Simulation summary

DFT-r2SCAN run on WCoNiSi3 in Pmm2 finished: density of states within about 0.4 eV of the Fermi level = 0.573 states/eV per atom
DFT-HSE06 run on K2Ba2BiSb in P-4m2, under biaxial strain of -2.25% in the (100) plane, other dimensions fixed finished: calculated band gap = 1.53 eV
DFT-r2SCAN run on Sc2ZnIn in Fm-3m finished: volume = 20.5 Å³/atom
MS-B86bl run on BaMnRhP2 in I-4m2 finished: volume = 19.2 Å³/atom
DFT-r2SCAN run on SrCuIn2Sn in I4mm, lattice parameters set to SrAgIn2Sn values finished: density of states within about 0.2 eV of the Fermi level = 0.214 states/eV per atom, Drude plasma energy (mean over directions) = 4.023 eV, Drude plasma energy (in the basal plane) = 4.655 eV, Drude plasma energy (along c) = 2.280 eV, resistivity times mean free path, ρλ (mean over directions) = 29.45 10⁻¹⁶ Ω m², resistivity times mean free path, ρλ (in the basal plane) = 22.33 10⁻¹⁶ Ω m²
DFT-HSE06 run on scheelite-type PbWO4 in I41/a, started as I41/a finished: calculated band gap = 4.43 eV [experiment: band gap 3.9 eV (scheelite)]
DFT-r2SCAN run on Cu2CdSiSSe3 in Cm, -0.8% uniaxial deformation along [100] finished: energy relative to the unstrained cell = 0.319 meV/atom, uniaxial stress, positive in tension = -0.609 GPa
PET-OMAD-S (machine-learned potential) run on Cu3Au2Sn in C2/m, (010)-plane biaxial strain: -3% (remark: without LO-TO splitting) finished: highest zone-center phonon = 188 cm-1
DFT-HSE06 run on TaTi2AlB in P4/mmm finished: lowest optical phonon at the zone centre (negative if imaginary) = 150.6 cm⁻¹
DFT-r2SCAN run on rhombohedral lead(II) zirconate in R3m (remark: without LO-TO splitting) finished: highest zone-center phonon = 559 cm-1
r2SCAN+SOC run on Zr2Se in P6_3/mmc finished: calculated band gap = 0.00 eV
optPBE-vdW run on Nb5Pd in Cmmm, +1% biaxial strain in the (010) plane finished: volume = 17.8 Å³/atom
DFT (LDA) run on MgCrF6 in R-3 finished: magnetic moment = 0.25 μB/atom
SG4 run on La2PTe in R-3m finished: lowest optical phonon at the zone centre (negative if imaginary) = 105.4 cm⁻¹
rVV10 run on Ca2AsPS6 in R3, -0.5% biaxial strain in the (0001) plane finished: volume = 24.3 Å³/atom
DFT-PBEsol run on SrAlF6 in Fm-3m, +2.4% biaxial strain in the (001) plane finished: lowest optical phonon at the zone centre (negative if imaginary) = 53.66 cm⁻¹
DFT-HSE06 run on scandium monotelluride (ScTe) in P6_3/mmc, under 3 GPa (remark: without LO-TO splitting) finished: highest zone-center phonon = 243 cm-1
DFT-r2SCAN run on Al2In2N2PAs in Pmm2, (100)-plane biaxial strain: +2% finished: lattice constant a = 3.768 Å, lattice constant b = 7.239 Å, lattice constant c = 5.338 Å, density = 4.762 g/cm³, mean distance to the nearest neighbour = 2.164 Å, shortest distance from Al to its first shell of neighbours = 2.013 Å
MACE-MPA-0 (machine-learned potential) run on TaRh3 in P6_3/mmc finished: lowest optical phonon at the zone centre (negative if imaginary) = 90.26 cm⁻¹
DFT-PBEsol run on Ba3BeN2O in P4/mmm finished: hole mass (harmonic mean over directions) = 0.825 m_e, shear modulus (Hill average) = 19.77 GPa, Young's modulus (Hill average) = 54.20 GPa, elastic constant C11 = 112.6 GPa, elastic constant C12 = 41.84 GPa
MACE-MPA-0 (machine-learned potential) run on Ti2ZrMo2 in R-3m finished: lowest optical phonon at the zone centre (negative if imaginary) = 137.6 cm⁻¹
r2SCANh run on CsKSb2O4 in C2 finished: calculated smallest direct gap = 3.392 eV
DFT-r2SCAN run on LiNCO in R-3 (remark: without LO-TO splitting) finished: highest zone-center phonon = 2206 cm-1
PBEsol+U run on AgCr2BiBr8 in I422 (remark: not the ground state) finished: largest spin moment on one atom = 4.080 μB
OFR2 run on AuInSb in P3m1 (remark: doubtful: it relaxed to a cell whose proportions differ from the given one's by over 8%) finished: formation energy = -0.10 eV/atom
DD-r2SCANH run on K2Na2OSe in P4mm, (100)-plane biaxial strain: -0.8% finished: calculated smallest direct gap = 4.191 eV
MACE-MPA-0 (machine-learned potential) run on HfZr3V4N4 in I4mm finished: formation energy = -1.23 eV/atom
DFT-r2SCAN run on Ru2NiAl3 in P-3m1, under biaxial strain of +4.5% in the (0001) plane, other dimensions fixed (remark: without LO-TO splitting) finished: highest zone-center phonon = 343 cm-1
WC run on RbCaIrH6 in F-43m finished: calculated band gap = 3.01 eV
DFT-r2SCAN run on Al5P4Sb in I-4 (remark: doubtful) finished: electron effective mass = 0.32 m_e
r2SCAN+rVV10 run on Y2Sc2InN5 in Immm finished: volume = 12.9 Å³/atom
SevenNet-l3i5 (machine-learned potential) run on SrZrSe2 in P63/mmc finished: bulk modulus = 63 GPa